DFT results

V2O5 [Pnma] by r²SCAN, of the electrons alone, at long wavelengths → birefringence 0.422, index of refraction 2.205 [measured: V2O5 (Pmmn): refractive index = 2.42]
Mn$_7$NiSi$_{12}$P [Cc] by r2SCAN meta-GGA → E$_f$ -0.24 eV per atom